Calculated properties

## In$_2$S$_3$ [Fddd, no. 70]
r2SCAN results
electron band mass: 0.63 m₀

## CaIn2S4 [P4122]
r2SCAN results
minimum indium–sulfur bond distance d$_{min}$: 2.48 Å
minimum calcium–sulfur bond distance d$_{min}$: 2.77 Å